r²SCAN gives the (110) surface plane of tetragonal Br5Cu2V (#87) (slab: large) a r2SCAN-calculated hydrogen adsorption energy ΔE_H of 1.07 eV, a *CO adsorption energy ΔE from r2SCAN of -0.57 eV and a ΔE(H*) − ΔE(CO*) computed with r2SCAN of 1.64 eV.